With PET-OMAD-S (machine-learned potential), we obtain for CdZnO2 (P3m1) a lowest optical phonon at the zone centre (negative if imaginary) of 65.00 cm⁻¹.
With PET-OMat-S+D3(BJ) (machine-learned potential), we obtain for a free-standing 2D crystal of GaS (on the lattice of GaSe) a lowest optical phonon at the zone centre (negative if imaginary) of 65.35 cm⁻¹.
With WC, we obtain for cubic perovskite CsPbF3 a lowest optical phonon at the zone centre (negative if imaginary) of -84.12 cm⁻¹.
With PBEsol, we obtain for GeSi3O8 (Cmmm) (-1.6% biaxial strain in the (001) plane) a lowest optical phonon at the zone centre (negative if imaginary) of 193.2 cm⁻¹, a mean electronic relative permittivity of 3.649 and a long-wavelength refractive index (mean over directions) of 1.910.
With SevenNet-l3i5 (machine-learned potential), we obtain for Li2ClBr (#156) a lowest optical phonon at the zone centre (negative if imaginary) of 61.16 cm⁻¹.
With PET-MAD-S 1.6 (machine-learned potential), we obtain for Pb2Ge (#225) a lowest optical phonon at the zone centre (negative if imaginary) of 59.56 cm⁻¹.
With PET-OMat-S (machine-learned potential), we obtain for VTi3Si3Ge (Pm) a lowest optical phonon at the zone centre (negative if imaginary) of 140.0 cm⁻¹.
With PBEsol, we obtain for Co2Pd (#164) (-2% biaxial strain in the (0001) plane) a lowest optical phonon at the zone centre (negative if imaginary) of 97.95 cm⁻¹.